DFT results

Formula & Case & Theory & Remark & net Ir GPC at 100 °C [atoms/nm²] \\
\hline
(EtCp)Ir(CHD)/CH3CH2I/H2 thermal ALD process for Ir on Ir(111) & doses: 10 Pa for 2 s then 100 Pa for 10 s then 100 Pa for 10 s, with 5 s purges, chd: 1,3-cyclohexadiene & a mean-field microkinetic model on optB88-vdW//rev-vdW-DF2 (worse than guessing on published processes) & this model missed its lab check; the model has no sink for the precursor's carbon, so any that stays limits growth; no growth of Ir, with solid C favoured; that may be false, as this functional puts deposition too far uphill; not yet steady & 0.00 \\